DFT results

PBE0-D3(BJ)//ωB97X-D3(BJ) gives the gas-phase dissociative ionization e⁻ + ReO(NH2) → ReO⁺ + NH2 + 2 e⁻ (remark: not checked against measurements; a ground state's spin is unsure) a thermochemical threshold at 0 K of 12.57 eV.

r2SCAN+rVV10 predicts that the reaction WF6 → WF5* + F* (dissociative adsorption) on O-precovered Ru(0001) (0.25 ML, hcp hollows, 2×2 overlayer) (surface cell area 1.01 nm²) (remark: the saddle covers only part of the step) has a Bader charge of reacting Ru (TS) of 0.30 e, a Bader charge of reacting O (TS) of -0.99 e, a Bader charge of reacting W (TS) of 3.33 e and a Bader charge of reacting F (TS) of -0.64 e.

r2SCAN+rVV10 predicts that Mn_5 on TiN(111) whose next N layer is fully replaced by NH (lowest-lying isomer found, unreacted with the support) (remark: this method missed its lab check; a larger cell may hold a lower, longer shape; rests on an intact structure that is metastable against reacting with the surface; an idealized termination) has an E_b/n relative to isolated adatoms (positive = attractive) of -0.03 eV, an energy cost of splitting off one atom as an isolated adatom of -0.30 eV, an average binding energy per atom of the supported cluster, free-atom reference (positive = bound) of 2.25 eV and a splitting energy into 3-atom + 2-atom adsorbed clusters of -0.57 eV.

ωB97M-V//ωB97X-D3(BJ) gives the gas-phase dissociation Ga(C5Me5)Me → Ga(C5Me5) + CH3 (remark: not checked against measurements) a BDE(0 K) of 0.35 eV.